Crystal	Symmetry	Case	Functional	Remark	CBM depth below vacuum [eV]
Mn2GeI6	P-31m	atomically thin sheet, 1 ML	rVV10	not the ground state	4.2
Cs2KIrH6	Fm-3m	(110) surface, 12.4 Å film	SCAN	-	1.2
Mo2S2SeTe	-	sheet	r2SCAN	doubtful	3.8
ordered HgSe0.6Te0.4	Imm2	(100) surface plane, 8.9 Å thin film	optPBE-vdW	doubtful: the cells may differ in a second way, such as a distortion that only some of them made, so their differences needn't come from the stated change	4.7
Zn4HgSTe4	R3m	(11-20) surface plane, 8.5 Å thin film	HISS+SOC	-	3.5
CrTi2Te4	-	(110) film, about 7 Å thick (on the ordered crystal's own axes), with S for the outermost Te	r2SCAN	doubtful	4.7
titanium trisulfide (TiS3)	-	atomically thin sheet	TASK	-	4.7
Cu2Ca3O5	Immm	(010) surface plane, 5.7 Å thin film	HSE06	doubtful: this k-mesh is coarse for a metal	3.4
IrCs3H6	Fm-3m	(110) surface plane, 6.3 Å thin film	r2SCAN+D3(BJ)+SOC	-	0.8
PtSnHfSe6	-	neutral Se on the Pt site (SePt) in a sheet, 36-atom simulation cell	HSEsol	-	4.9
CdHgTe2	-	sheet	vdW-DF2	-	4.3
double perovskite IrZnLa2O6	-	(010) surface plane, 8.6 Å thin film	r2SCAN	-	4.4
HfInAgS3	Cmcm	(010) surface plane, 22.5 Å thin film	r2SCAN	-	4.5
PbSr4Se5	I4/m	(100) surface plane, 4.9 Å thin film	PBEsol+D3	-	2.9
BiInTe3	P21/m	sheet, 2 layers	rVV10	-	5.0
P4N6O	Pnnm	(010) surface plane, 6.9 Å thin film	PBEsol	-	4.4